Rh(EtCp)(chd) adsorbed on Rh(111) precovered with 7.6 O per nm², 1.57 nm² cell, chd: 1,3-cyclohexadiene by optB88-vdW//rev-vdW-DF2 (remark: the same calculation in rev-vdW-DF2 missed its lab check on clean surfaces; the layer rearranges into a lower form than its reference; includes a transfer of charge that depends on the cell, and is probably overstated; the layer has a lower arrangement that the search missed; the search may have missed a lower arrangement of the layer; it binds differently on the clean surface) => change in adsorption energy relative to the clean surface (positive = weaker binding) 0.00 eV
baddeleyite-type hafnium oxide, Al–Ta complex (Al_Hf–Ta_Hf), charge +1, spin 1/2, about C1 symmetry, nucleus: Al with 6 O at 1.84 to 2.10 Å, part of the defect, 2.08 Å from the atom with the most spin by HSE06 (remark: a lower, rearranged state exists; the isotropic part lacks core polarization) => ²⁷Al isotropic hyperfine coupling constant -16.3 MHz, ²⁷Al dipolar hyperfine coupling b (A∥ = a_iso + 2b) 0.87 MHz
In/La co-substituted wurtzite AlN with cation-site fractions of 16.7% In and 16.7% La, zero external stress, random alloy modelled by one Al₃₂In₈La₈N₄₈ SQS, no domain walls by LDA (remark: not checked against measurements) => piezoelectric coefficient e33 1.34 C m⁻², piezoelectric coefficient e31 -0.64 C m⁻², piezoelectric coefficient e15 -0.56 C m⁻², piezoelectric modulus e31,f of a laterally clamped film -1.13 C m⁻²
ScAl [Pm-3m, No. 221], vacancy-mediated Co diffusion, substitutional on the Sc site, paired with a Sc vacancy, chemical potentials limited by the elemental phases or spontaneous vacancy formation, competing compounds neglected by PBEsol on r2SCAN geometries (remark: the same calculation in r2SCAN missed its lab check; the whole cell distorts, so it may depend on the cell's size; may not be converged with the cell's size; diffusion in real samples may be far faster) => Ea for diffusion, equilibrium cv, Sc-rich 2.64 eV, Ea for diffusion, equilibrium cv, Al-rich 1.71 eV
adsorbed N atom on α-cristobalite SiO₂(101) with 4.9 NH₂ per square nanometre, 0.61 adsorbates per nm² by r2SCAN+rVV10 (remark: the surface is metastable, as it has a lower form; at best metastable, as a reacted form is lower in r2SCAN+rVV10) => nearest adsorbate N–surface N bond distance 1.43 angstrom, shortest H-bond distance r(H···N), surface-donated 1.79 angstrom
non-crystalline Ga-Zn oxide of metal composition Ga:Zn = 5:1, Ga atom (bonded to 4 O; 2.79 Å from the defect) at an O vacancy holding two H (charge +2; as one H on metal and a hydroxyl; the missing O was bonded to 3 Ga; nearest metals Ga at 1.9 Å, Ga at 2.0 Å, Ga at 2.1 Å, Zn at 3.0 Å and Ga at 3.1 Å) by r2SCAN (remark: such values missed their lab check; a learned potential made the glass) => ⁷¹Ga QCC (C_Q) 14.2 MHz, asymmetry parameter of the nuclear quadrupole interaction 0.68
cleavage of the Sc–O bond by H₃PO₄ in water for the Sc(OH)₂(H₂O)-OSc(OH)₂(H₂O) cluster model of Sc₂O₃, pathway with the entering group first bound to the metal, at 1 M etchant with 3 more explicit waters by LC-ωPBE-D3(BJ)/SMD//B3LYP-D4 (remark: this method missed its lab check; the change with temperature is unreliable; the metal has fewer neighbors than in many solids, so may react far more easily than its film; the metal may hold too few waters; ωB97M-V's barriers on metals are below measured ones; forms with a further bridge, which can be much lower, were left out) => log10 of the pseudo-first-order Eyring rate constant per bond in s⁻¹ at 80 °C and 1 mol/L etchant 5.9, log10 of the pseudo-first-order Eyring rate constant per bond in s⁻¹ at 160 °C and 1 mol/L etchant 7.2
fluorinated m-HfO₂(-111) with 18.3 F/nm², reaction Hf* + 4 F* + 4 CH3OH(g) → Hf vacancy + Hf(OCH3)4(g) + 4 HF(g) at a top Hf atom (originally bonded to 6 F; already out on the surface, 6.3 Å from its lattice site), reconstructed surface, 1.31 nm² cell by HSE06-D3(BJ)//r2SCAN+rVV10 (remark: r2SCAN+rVV10 missed its lab check on which materials etch; the surface has many rebuilt forms, and lower ones may exist; the surface is metastable, as it has a lower form) => overall reaction energy per atom removed 4.16 eV
bare AlN(10-10), ordered monolayer of the carboxylic acid C3H6O2 (R-COOH → RCOO* + H*, R = ethyl, H* on a surface anion), 3.24 molecules per nm², 1 per cell by r2SCAN+rVV10 on rev-vdW-DF2 geometries (remark: this kind of calculation missed its lab check; such changes were mostly too negative) => WF shift vs. uncoated substrate (flat-band vacuum-level step) -1.88 eV
diamond cubic Si [Fd-3m], S on Si's site, charge +1, spin 1/2, about Td symmetry, nucleus: Si with 4 Si at 2.35 to 2.36 Å, 4.5 Å from the atom with the most spin, mean of 6 alike by HSE06 (remark: the isotropic part lacks core polarization) => eigenvalue of A(²⁹Si) closest to zero -3.02 MHz, ²⁹Si principal hyperfine coupling constant (intermediate in magnitude) -3.26 MHz, ²⁹Si A-tensor eigenvalue of greatest magnitude -3.27 MHz
amorphous oxide with a metal composition of In:Ga:Zn = 2:1:3, O atom (neighbours Ga at 1.82 Å (which has 4 O), Zn at 1.99 Å (4 O), Zn at 2.04 Å (5 O), Zn at 2.23 Å (5 O)), non-defective cell, melt-quench realization 5, spectrum broadened by 1 eV, photon energies calibrated using the experimental ZnO peak by LAK with a full core hole on r2SCAN geometries (remark: not checked against measurements; a learned potential made the glass) => X-ray absorption cross-section σ at O K-edge peak 1 of 3 1.35 Mb, X-ray absorption cross-section σ at the 2nd of 3 O K-edge peaks 0.86 Mb, photoabsorption cross-section σ at the 3rd of 3 O K-edge peaks 0.42 Mb
CH₃OH(a) → CH₃(a) + OH(a) on bromine-precovered molybdenum (321) at 6.3 Br nm⁻², 1.11 nm² surface supercell by rev-vdW-DF2 (remark: a structure isn't fully relaxed; the layer rearranges into a higher form than its reference, and a lower one may exist; a lower path, on which other bonds change too, may exist) => r(C···O) of the scissile bond in the transition structure 2.37 angstrom, absolute value of the transition-state imaginary frequency, frozen slab 139 1/cm, net atomic Bader charges summed over the adsorbate in the transition state -0.50 e, ZPE correction to the forward barrier -0.18 eV
amorphous InGa₃Zn₂O₈ with an amorphous HfO₂ overlayer, O atom (bonded to 2 Ga at 1.87 to 1.89 Å and 1 Ti at 2.12 Å; bonded to the added Ti; 4.1 Å into the amorphous InGa3Zn2O8 from the interface) at Ti on Ga's site with added H (charge +2; 2.7 Å into the amorphous InGa3Zn2O8 from the interface) in a stack by r2SCAN ΔSCF on HSE06 geometries (remark: atoms' shifts narrowly missed their lab check; one small model of the interface; includes a wider rearrangement of the stack) => core-level shift (CLS) of O 1s from its mean binding energy inside the pristine (defect-free) amorphous InGa₃Zn₂O₈ -0.19 eV
aluminum (Al) [Fm-3m, No. 225], W solute substituting for Al at the 60° dislocation with Burgers vector 1/2⟨110⟩, Burgers vector b = 1/2⟨110⟩, ξ = ⟨110⟩, glide on (111), linear defect density of 1 per 8.5 Å by RPBE on PBEsol geometries (remark: the same calculation in r2SCAN missed its lab check; only the best place tried, as it's hardly bound or is repelled) => binding energy to the dislocation (positive = attractive) 0.00 eV
rupture of the Si–N linkage of Si(NH₂)₂(OH)–N(SiH₃)₂ (a molecular model of silicon nitride) by H₃PO₄ and H₃O⁺ acting together in water, 3 more waters included explicitly, 1 mol dm⁻³ etchant with its components already associated, proceeds associatively by LC-ωPBE-D3(BJ)/SMD//B3LYP-D4 (remark: this method missed its lab check) => ΔG of the reactant complex vs. separated reactants (25 °C) -20.4 kJ/mol, G(first intermediate, adduct) − G(separated reactants) at 25 °C -36.9 kJ/mol, relative free energy of the second transition structure (H transfer) at 25 °C, with the sum of the isolated reactants set to zero -35.9 kJ/mol, ΔG(separated reactants → adduct Int2) at 25 °C -77.8 kJ/mol, G_rel of TS3 (Si–O formation + H transfer, 25 °C, zero at isolated reactants) -54.8 kJ/mol, Gibbs free energy of the third intermediate (adduct) relative to the separated reactants at 25 °C -67.0 kJ/mol
a bilayer of H-MoSTe (S-Mo-Te from the bottom) midway between AbA BcB and AbA CaC stacking, sites lettered from the bottom, anions in capitals by optB86b-vdW (remark: not checked against measurements; rough, as the gap is nearly or fully closed) => out-of-plane potential difference (top minus bottom, in vacuum) 2566.3 mV
β-Si3N4 [P63/m], interstitial Zn, neutral, 1e20 defects/cm³, averaged over directions by r2SCAN + T-matrix and Boltzmann transport (remark: this method missed its lab check; this method makes the pure crystal's conductivity far too high; rough, as an atom is too loosely held to be harmonic) => lattice thermal conductivity κL at 200 K 170 W/(m·K), lattice thermal conductivity κL at 400 K 88.8 W/(m·K), lattice thermal conductivity κL at 600 K 60.2 W/(m·K)
ordered Mg₀.₁₂₅Zn₀.₈₇₅Se [F-43m, No. 216], Cu-on-Zn substitution, ordered alloy, Wyckoff position 4b coordinated by 4 Se atoms at 2.47 Å on average, using elemental reservoirs by HSE06 (remark: not checked against measurements) => formation energy with the Fermi level at midgap 1.43 eV, q minimizing the formation energy E_f(q) at EF = Eg/2 above the VBM -1 e, E_form at the VBM (q = 0) 1.88 eV, E_form at the VBM (q = -1) 2.68 eV
gaseous Mo(cod)(CO), name: carbonyl(1,5-cyclooctadiene)molybdenum by G0W0@ωB97X-D3(BJ)//ωB97X-D3(BJ) (remark: not checked against measurements) => IE of occupied level 1, numbered from the top with degenerate levels merged 6.2 eV, IE of occupied level 2, numbered from the top with degenerate levels merged 7.3 eV, IE of occupied level 3, numbered from the top with degenerate levels merged 7.7 eV, IE of occupied level 4, numbered from the top with degenerate levels merged 9.3 eV, IE of occupied level 5, numbered from the top with degenerate levels merged 9.5 eV, IE of occupied level 6, numbered from the top with degenerate levels merged 11.3 eV
H-terminated InN(0001), reaction Ga(CH3)3(g) + H* → Ga(CH3)2* + CH4(g) (exchange with a surface group; the molecule's C atom bonds to the surface group's H atom, and the rest of the molecule stays on the surface) at a surface In atom, three out of four top-layer atoms carry H, 1.30 nm² simulation cell by rev-vdW-DF2//r2SCAN+rVV10 (remark: not checked against measurements) => E_ads of the unreacted molecule (negative = bound) -0.85 eV, reaction energy ΔE, separated reactants → separated products -1.48 eV, reaction energy from separated reactants to adsorbed products, before desorption -1.58 eV, energy required to desorb the gaseous product 0.10 eV
a Ga vacancy near the interface of SiO2 on the polar faces of Al0.25Ga0.75N, 5.8 Å into the Al0.25Ga0.75N from interface 1, the metal face, (0001), of Al0.25Ga0.75N against SiO2, at a site bonded to 4 N by TASK (remark: one site in one model; one charge is only metastable; the defect moves or rebonds away from this site; not converged with the cell's size; an unsure charge correction; the same calculation in HSE06 missed its lab check) => +4/+3 CTL relative to the Al₀.₂₅Ga₀.₇₅N VBM -0.24 eV
the gas-phase addition MoO2Cl2 + SiH3N(CH3)2 → MoO(N(CH3)2)(SiH3O)Cl2 by ωB97M-V//ωB97X-D3(BJ) => Eckart transmission coefficient for the highest-energy transition state at 100 °C 1, Eckart transmission coefficient for the highest-energy transition state at 200 °C 1, Eckart transmission coefficient for the highest-energy transition state at 300 °C 1, Eckart transmission coefficient for the highest-energy transition state at 400 °C 1
wurtzite ZnO [P63mc], Rh on Zn's site, charge +1, spin 1, about C3v symmetry, nucleus: O with 4 Zn at 1.96 to 1.98 Å, 4.97 Å from the atom with the most spin, mean of 6 alike by r2SCAN on HSE06 geometries => CQ(¹⁷O) -0.25 MHz, local spin population from Voronoi analysis 0.006 electrons
rutile TiO2 [P42/mnm], Co on Ti's site, charge +1, spin 1, about C1 symmetry, nucleus: O with 3 Ti at 1.93 to 1.98 Å, 2.81 Å from the atom with the most spin by r2SCAN on HSE06 geometries (remark: this charge is never the stable one; in a test radical the isotropic part was over 25% off the all-electron value) => isotropic hyperfine interaction with the oxygen-17 nucleus -2.39 MHz, ¹⁷O dipolar hyperfine coupling T (A∥ = a_iso + 2T) -1.96 MHz